Simulation summary

Compound & Case & Method & Remark & Result \\
\hline
a 4-layer stack of WSe2 in AbA CaC AcA CbC stacking & sites lettered from the bottom, anions in capitals & rev-vdW-DF2 & not checked against measurements & unit-cell parameter frozen at the single-layer value 3.299 Å; interlayer binding energy per interface 22.65 meV/Å²; Δφ (electrostatic potential in vacuum, above minus below) 0.0 mV; perpendicular 2D polarization P⊥ (positive from bottom to top) 0.000 pC/m \\
stack of α-In2Se3 (fourfold side down), α-In2Se3 (fourfold side up) and α-In2Se3 (fourfold side down) (bottom to top) in AbBcA CbAaC BcCaB stacking & stacking order: bottom → top, anions: uppercase & r²SCAN+rVV10 & not checked against measurements & unit-cell parameter frozen at the single-layer value 4.028 Å; magnitude of the electrostatic potential step across a lone α-In2Se3 layer on this lattice 1.364 V; interlayer binding energy per interface 15.65 meV/Å²; Δφ (electrostatic potential in vacuum, above minus below) -1383.2 mV; perpendicular 2D polarization P⊥ (positive from bottom to top) -12.247 pC/m \\
5-layer stack of WS2 in AbA CaC AcA CaC AcA stacking & stacking order: bottom → top, anions: uppercase & DFT (LDA) & not checked against measurements & unit-cell parameter frozen at the single-layer value 3.131 Å; Δφ (electrostatic potential in vacuum, above minus below) 79.1 mV; perpendicular 2D polarization P⊥ (positive from bottom to top) 0.700 pC/m \\
a 5-layer stack of BN in Ab Bc Cb Bc Cb stacking & sites lettered from the bottom, anions in capitals & DFT (LDA) & not checked against measurements & unit-cell parameter frozen at the single-layer value 2.489 Å; Δφ (electrostatic potential in vacuum, above minus below) 150.1 mV; perpendicular 2D polarization P⊥ (positive from bottom to top) 1.329 pC/m \\
sliding vdW homobilayer of InSe (0° twist, initial stacking AbbA BccB, final stacking AbbA CaaC) & stacking order: bottom → top, anions: uppercase & r²SCAN+rVV10 & - & unit-cell parameter frozen at the single-layer value 4.005 Å \\
5-layer stack of MoS2 in AbA BcB CaC AbA BaB stacking & stacking order: bottom → top, anions: uppercase & optB86b-vdW & not checked against measurements & unit-cell parameter frozen at the single-layer value 3.161 Å; interlayer binding energy per interface 25.26 meV/Å²; Δφ (electrostatic potential in vacuum, above minus below) -178.9 mV; perpendicular 2D polarization P⊥ (positive from bottom to top) -1.584 pC/m \\
4 ML MoSe₂ with layer sequence (AbA)(BcB)(CaC)(BcB) & stacking order: bottom → top, anions: uppercase & r²SCAN+rVV10 & - & unit-cell parameter frozen at the single-layer value 3.302 Å; Δφ (electrostatic potential in vacuum, above minus below) -49.7 mV; perpendicular 2D polarization P⊥ (positive from bottom to top) -0.440 pC/m \\
4-layer stack of H-MoTe2 in AbA CaC AcA CaC stacking & stacking order: bottom → top, anions: uppercase & optB86b-vdW & not checked against measurements & unit-cell parameter frozen at the single-layer value 3.518 Å; interlayer binding energy per interface 25.71 meV/Å²; Δφ (electrostatic potential in vacuum, above minus below) 56.1 mV; perpendicular 2D polarization P⊥ (positive from bottom to top) 0.497 pC/m \\